First-principles data

Crystal	Space group	System	Theory	Result
Ag2Mo2O7	P-1	N dopant on an O site, site 2i at 0.14 0.75 0.84, in equilibrium with the phases into which the crystal would decompose	r2SCAN with HSE06 band edges	E_form at the VBM (q = +3) 2.52 eV; E_form at the VBM (q = +2) 3.04 eV; E_form at the VBM (q = 0) 4.19 eV; E_form at the VBM (q = -1) 5.24 eV
BeGeP2	I-42d	Co dopant on a Ge site, in the growth that favours it most	r2SCAN with HSE06 band edges	E_form at the VBM (q = +1) 1.77 eV; E_form at the VBM (q = 0) 2.00 eV; E_form at the VBM (q = -1) 2.65 eV; E_form at the VBM (q = -2) 3.81 eV